DFT (LDA) run on 4-layer stack of BN in Ab Bc Cb Ba stacking, stacking notation starts at the bottom, capitals mark anions (remark: not checked against measurements) finished: average electrostatic potential at the atoms of layer 2 relative to those of layer 1 (layers numbered from the bottom) = 161.3 mV, average electrostatic potential at the atoms of layer 3 relative to those of layer 2 (layers numbered from the bottom) = 7.0 mV, average electrostatic potential at the atoms of layer 4 relative to those of layer 3 (layers numbered from the bottom) = 129.3 mV
rev-vdW-DF2 with spin-orbit coupling run on 4-layer-thick WS2 sheet with the atomic-plane sequence AbA BaB AcA CaC, stacking notation starts at the bottom, capitals mark anions (remark: not checked against measurements) finished: average electrostatic potential at the atoms of layer 2 relative to those of layer 1 (layers numbered from the bottom) = 8.3 mV, average electrostatic potential at the atoms of layer 3 relative to those of layer 2 (layers numbered from the bottom) = -60.1 mV, average electrostatic potential at the atoms of layer 4 relative to those of layer 3 (layers numbered from the bottom) = -9.1 mV